Simulation summary

adsorbed S atom on amorphous Al2O3 (7.2 OH/nm²), θ = 0.90 nm⁻² | r2SCAN+rVV10 (remark: one small patch, and a learned potential made the glass; the surface is metastable, as it has a lower form; at best metastable, as a reacted form is lower in r2SCAN+rVV10) | surface preparation energy (distortion to the adsorption geometry): 0.60 eV | interaction energy of the deformed adsorbate and surface: -2.15 eV | non-local dispersion part of the adsorption energy: -0.15 eV | ΔZPE of adsorption: 0.04 eV | highest normal-mode wavenumber of the adsorbate in the harmonic approximation: 624 cm-1
Si(OEt)4 adsorbed on fluorinated monoclinic HfO2(001), with 7.6 bridging F per nm², 0.95 intact molecules per nm² | r2SCAN+rVV10 (remark: one of several forms of this termination; the surface is metastable, as it has a lower form; at best metastable, as a reacted form is lower in r2SCAN+rVV10) | surface preparation energy (distortion to the adsorption geometry): 0.74 eV | molecular deformation energy on adsorption: 3.10 eV | interaction energy of the deformed adsorbate and surface: -5.85 eV | non-local dispersion part of the adsorption energy: -1.04 eV
C2H2 adsorbate on a hydroxylated TiO2(001) anatase surface with a terminal OH coverage of 4.7 per nm², 0.78 intact molecules per nm² | r2SCAN+rVV10 (remark: the real surface's reconstruction is left out) | surface preparation energy (distortion to the adsorption geometry): 0.04 eV | molecular deformation energy on adsorption: 0.00 eV | interaction energy of the deformed adsorbate and surface: -0.40 eV | non-local dispersion part of the adsorption energy: -0.10 eV | ΔZPE of adsorption: 0.03 eV | highest normal-mode wavenumber of the adsorbate in the harmonic approximation: 3481 cm-1
SiMe3(NEt2) adsorbed on amorphous SiO2 with 4.1 OH per nm², coverage 0.69 per nm², intact | r2SCAN+rVV10 (remark: one small patch, and a learned potential made the glass; the surface is metastable, as it has a lower form; at best metastable, as a reacted form is lower in r2SCAN+rVV10) | surface preparation energy (distortion to the adsorption geometry): 0.29 eV | molecular deformation energy on adsorption: 0.13 eV | interaction energy of the deformed adsorbate and surface: -1.48 eV | non-local dispersion part of the adsorption energy: -0.45 eV
MoCl5 on clean β-Mo2N(001), 0.69 intact molecules per nm² | r2SCAN+rVV10 (remark: the surface is metastable, as it has a lower form) | surface preparation energy (distortion to the adsorption geometry): 0.60 eV | molecular deformation energy on adsorption: 2.34 eV | interaction energy of the deformed adsorbate and surface: -10.17 eV | non-local dispersion part of the adsorption energy: -0.84 eV | ΔZPE of adsorption: 0.04 eV | highest normal-mode wavenumber of the adsorbate in the harmonic approximation: 340 cm-1
CH4 adsorption complex on clean W(110), 0.88 intact molecules per nm² | r2SCAN+rVV10 | surface preparation energy (distortion to the adsorption geometry): 0.00 eV | molecular deformation energy on adsorption: 0.00 eV | interaction energy of the deformed adsorbate and surface: -0.16 eV | non-local dispersion part of the adsorption energy: -0.13 eV | ΔZPE of adsorption: 0.00 eV | highest normal-mode wavenumber of the adsorbate in the harmonic approximation: 3147 cm-1
AlCl3 adsorbed on germanium (100)-(2×1) terminated with one Cl per dimer atom, 0.78 intact molecules per nm² | r2SCAN+rVV10 | surface preparation energy (distortion to the adsorption geometry): 0.36 eV | molecular deformation energy on adsorption: 0.10 eV | interaction energy of the deformed adsorbate and surface: -1.29 eV | non-local dispersion part of the adsorption energy: -0.53 eV | ΔZPE of adsorption: 0.03 eV | highest normal-mode wavenumber of the adsorbate in the harmonic approximation: 588 cm-1
HBr adsorbed on bare bixbyite In2O3(111), coverage 0.56 per nm², intact | r2SCAN+rVV10 (remark: at best metastable, as a reacted form is lower in r2SCAN+rVV10) | surface preparation energy (distortion to the adsorption geometry): 0.01 eV | molecular deformation energy on adsorption: 0.00 eV | interaction energy of the deformed adsorbate and surface: -0.50 eV | non-local dispersion part of the adsorption energy: -0.17 eV | ΔZPE of adsorption: 0.04 eV | highest normal-mode wavenumber of the adsorbate in the harmonic approximation: 2562 cm-1
RuCp2 adsorbed on GaN(0001), with OH on three in four of the top Ga atoms and H2O on the rest, coverage 0.95 per nm², intact | r2SCAN+rVV10 (remark: the slab has an unscreened polarization field; the surface is metastable, as it has a lower form) | surface preparation energy (distortion to the adsorption geometry): 0.08 eV | molecular deformation energy on adsorption: 0.01 eV | interaction energy of the deformed adsorbate and surface: -0.66 eV | non-local dispersion part of the adsorption energy: -0.41 eV
ZrCp(NMe2)3 adsorbed on a free monolayer of MoS2, coverage 0.72 per nm², intact | r2SCAN+rVV10 | surface preparation energy (distortion to the adsorption geometry): 0.00 eV | molecular deformation energy on adsorption: 0.05 eV | interaction energy of the deformed adsorbate and surface: -0.80 eV | non-local dispersion part of the adsorption energy: -0.64 eV
AlMe2Cl adsorbed on amorphous Si3N4 with 4.3 F and 4.3 NH per nm², coverage 0.86 per nm², intact | r2SCAN+rVV10 (remark: one small patch, and a learned potential made the glass; the surface is metastable, as it has a lower form) | surface preparation energy (distortion to the adsorption geometry): 0.34 eV | molecular deformation energy on adsorption: 0.32 eV | interaction energy of the deformed adsorbate and surface: -1.98 eV | non-local dispersion part of the adsorption energy: -0.32 eV
SbBr3 adsorption complex on clean Cu(111), 1.14 intact molecules per nm² | r2SCAN+rVV10 (remark: at best metastable, as a reacted form is lower in r2SCAN+rVV10) | surface preparation energy (distortion to the adsorption geometry): 0.03 eV | molecular deformation energy on adsorption: 0.38 eV | interaction energy of the deformed adsorbate and surface: -1.47 eV | non-local dispersion part of the adsorption energy: -0.64 eV | ΔZPE of adsorption: -0.01 eV | highest normal-mode wavenumber of the adsorbate in the harmonic approximation: 171 cm-1
InCl3 on clean NiSi(010) (Pnma setting, b the shortest axis), 0.89 intact molecules per nm² | r2SCAN+rVV10 (remark: partly dissociated, with a bond stretched by over 18%; the thin slab distorts; the surface is metastable, as it has a lower form; at best metastable, as a reacted form is lower in r2SCAN+rVV10) | surface preparation energy (distortion to the adsorption geometry): 0.25 eV | molecular deformation energy on adsorption: 3.65 eV | interaction energy of the deformed adsorbate and surface: -7.49 eV | non-local dispersion part of the adsorption energy: -0.57 eV | ΔZPE of adsorption: 0.02 eV | highest normal-mode wavenumber of the adsorbate in the harmonic approximation: 427 cm-1
H2 on the TiN(111) surface passivated by a complete layer of NH where the next N layer would be, 1.08 intact molecules per nm² | r2SCAN+rVV10 (remark: an idealized termination) | surface preparation energy (distortion to the adsorption geometry): 0.00 eV | molecular deformation energy on adsorption: 0.00 eV | interaction energy of the deformed adsorbate and surface: -0.06 eV | non-local dispersion part of the adsorption energy: -0.04 eV | ΔZPE of adsorption: 0.05 eV | highest normal-mode wavenumber of the adsorbate in the harmonic approximation: 4373 cm-1
Mo(C6H6)2 on p(2×2)-O/Ru(0001), 0.25 ML O in hcp hollows, 0.99 intact molecules per nm² | r2SCAN+rVV10 (remark: at best metastable, as a reacted form is lower in r2SCAN+rVV10) | surface preparation energy (distortion to the adsorption geometry): 0.01 eV | molecular deformation energy on adsorption: 0.03 eV | interaction energy of the deformed adsorbate and surface: -1.49 eV | non-local dispersion part of the adsorption energy: -0.70 eV
HfCl4 adsorbed on fluorinated wurtzite ZnO(10-10), with 11.9 F per nm², coverage 0.75 per nm², intact | r2SCAN+rVV10 (remark: the surface is metastable, as it has a lower form; at best metastable, as a reacted form is lower in r2SCAN+rVV10; a bond of the surface opens) | surface preparation energy (distortion to the adsorption geometry): 3.01 eV | molecular deformation energy on adsorption: 2.08 eV | interaction energy of the deformed adsorbate and surface: -7.59 eV | non-local dispersion part of the adsorption energy: -0.76 eV | ΔZPE of adsorption: 0.03 eV | highest normal-mode wavenumber of the adsorbate in the harmonic approximation: 371 cm-1
TiCl4 adsorption complex on hydroxylated rutile SnO2(110) (4.7 terminal OH/nm², 4.7 bridging OH/nm²), 0.78 intact molecules per nm² | r2SCAN+rVV10 | surface preparation energy (distortion to the adsorption geometry): 1.53 eV | molecular deformation energy on adsorption: 2.09 eV | interaction energy of the deformed adsorbate and surface: -4.65 eV | non-local dispersion part of the adsorption energy: -0.44 eV | ΔZPE of adsorption: 0.02 eV | highest normal-mode wavenumber of the adsorbate in the harmonic approximation: 419 cm-1
trifluoroacetylacetone (enol) adsorbed on Si(100)-(2×1), with one H on each dimer atom, 0.85 intact molecules per nm² | r2SCAN+rVV10 (remark: at best metastable, as a reacted form is lower in r2SCAN+rVV10) | surface preparation energy (distortion to the adsorption geometry): 0.01 eV | molecular deformation energy on adsorption: 0.01 eV | interaction energy of the deformed adsorbate and surface: -0.38 eV | non-local dispersion part of the adsorption energy: -0.30 eV
SiMe2(NMe2)2 adsorbed on bare Ir(111), 0.98 intact molecules per nm² | r2SCAN+rVV10 | surface preparation energy (distortion to the adsorption geometry): 0.28 eV | molecular deformation energy on adsorption: 0.85 eV | interaction energy of the deformed adsorbate and surface: -3.18 eV | non-local dispersion part of the adsorption energy: -1.10 eV
bare m-ZrO2(-111) with adsorbed W(CO)6, 0.75 intact molecules per nm² | r2SCAN+rVV10 | surface preparation energy (distortion to the adsorption geometry): 1.63 eV | molecular deformation energy on adsorption: 2.20 eV | interaction energy of the deformed adsorbate and surface: -5.30 eV | non-local dispersion part of the adsorption energy: -0.63 eV
hexafluoroacetylacetone (enol) adsorbed on Si0.5Ge0.5(100), with OH on each dimer's Si and H on its Ge, on alternate sides of the row, 0.82 intact molecules per nm² | r2SCAN+rVV10 (remark: one random arrangement of the alloy; at best metastable, as a reacted form is lower in r2SCAN+rVV10) | surface preparation energy (distortion to the adsorption geometry): 0.04 eV | molecular deformation energy on adsorption: 0.02 eV | interaction energy of the deformed adsorbate and surface: -0.69 eV | non-local dispersion part of the adsorption energy: -0.33 eV
NH3 on θ-TaN(0001) with a full NH layer in place of the next N layer, 1.12 intact molecules per nm² | r2SCAN+rVV10 (remark: an idealized termination) | surface preparation energy (distortion to the adsorption geometry): 0.02 eV | molecular deformation energy on adsorption: 0.00 eV | interaction energy of the deformed adsorbate and surface: -0.25 eV | non-local dispersion part of the adsorption energy: -0.11 eV | ΔZPE of adsorption: 0.05 eV | highest normal-mode wavenumber of the adsorbate in the harmonic approximation: 3582 cm-1